We ran HSE06 ΔSCF on r²SCAN+rVV10 geometries on a C atom (bonded to 3 H and Al; C-Al 2.03 Å) of intact adsorbed AlMe3 on bare amorphous InGaZnO4 (coverage 0.86 per nm²) (remark: not checked against measurements; one small patch, and a learned potential made the glass; at best metastable, as a reacted form is lower) and found that its ΔE_B(C 1s) relative to gaseous Me3Al (reference C bound to 3 H and Al) is 0.21 eV. We ran PBEsol ΔSCF on r²SCAN+rVV10 geometries on a C atom (bonded to 3 H and Al) of intact adsorbed AlMe3 on clean (100) surface of TiN (adsorbate coverage of 0.86 per nm²) (remark: not checked against measurements; the hole is probably overscreened in this small cell) and found that its C 1s core-electron binding energy shift (ΔCEBE) relative to C attached to 3 H and Al in an isolated Al(CH3)3 molecule, once the adsorbate-free surface's work function is added is -2.35 eV. We ran RPBE ΔSCF on r²SCAN+rVV10 geometries on a C atom (in C2H5Zn; bonded to 3 H and C) of the adsorbed product of the step ZnEt2 → ZnEt* + Et* on bare Mo(110) (coverage 0.89 per nm²) (remark: not checked against measurements; the product may have lower forms; a charge-transfer final state, so the main line may lie higher) and found that its binding-energy shift of the C 1s XPS peak, vacuum-referenced by adding the adsorbate-free surface's work function, relative to C attached to 3 H and one C in gas-phase ZnEt2 is -1.49 eV. We ran RPBE ΔSCF on r²SCAN+rVV10 geometries on a C atom (bonded to 3 H and N; one of 8 alike) of intact adsorbed Hf(NMe2)4 on clean CoSi2(111) surface with Si–Co–Si trilayer termination (adsorbate coverage of 0.91 per nm²) (remark: not checked against measurements) and found that its C 1s CLS (reference: C bonded to 3 H and N in gaseous Hf(NMe2)4, adsorbate-free surface WF added) is -0.43 eV.